Computed values

| formula | space group | functional | result |
|---|---|---|---|
| LaYGaAl | Amm2, orthorhombic | DFT (r2SCAN) | Fermi-level density of states 0.64 per eV per atom |
| Sc2Al | P63/mmc | DFT (r2SCAN) | mean atoms-in-molecules (AIM) charge on Sc 1.21 e; mean atoms-in-molecules (AIM) charge on Al -2.41 e |
| Rb₂NaLiS₂ | Ibam, orthorhombic | r2SCAN+SOC | hole-band spin splitting 0.00 meV; spin-splitting parameter α of the valence band 0.00 eV Å; spin splitting Δ_CB 0.00 meV; linear spin-splitting coefficient of the conduction band 0.00 eV Å |
| Ce₂Ir₃Si₅ | Ibam, orthorhombic | DFT (r2SCAN) | mean atoms-in-molecules (AIM) charge on Ce 1.57 e; mean atoms-in-molecules (AIM) charge on Ir -1.82 e; mean atoms-in-molecules (AIM) charge on Si 0.46 e |
| Ba₂Tb₂Cu₂Ti₂O₁₁ | P4/mmm, tetragonal | DFT (r2SCAN) | density of states effective mass for electrons 2.2 m0; N_C (300 K) 8.1e+19 cm⁻³; energy distance to the next-lowest conduction band with the same spin orientation 0.00 eV; effective mass of holes 0.58 m0; valence-band density-of-states effective mass 2.6 m0; 300 K effective density of valence-band states N_V 1.1e+20 cm⁻³ |
| ZrCrSi | I4/mmm, tetragonal | DFT (r2SCAN) | reflectance at 450 nm 46 %; reflectance at 550 nm 48 %; reflectance at 633 nm 55 %; reflectance at 650 nm 55 % |
| Rb(H2Se)(SeH) | Cmc21 | r2SCAN+rVV10 | theoretical E_g^dir 3.54 eV |
| BaAgInGe₂ | I4̄m2, tetragonal | DFT (r2SCAN) | imaginary dielectric function ε_2 (interband only) at 0.5 eV 48; imaginary dielectric function ε_2 (interband only) at 0.75 eV 36; imaginary dielectric function ε_2 (interband only) at 1 eV 29; imaginary dielectric function ε_2 (interband only) at 1.25 eV 23; imaginary dielectric function ε_2 (interband only) at 1.5 eV 19; imaginary dielectric function ε_2 (interband only) at 2 eV 17 |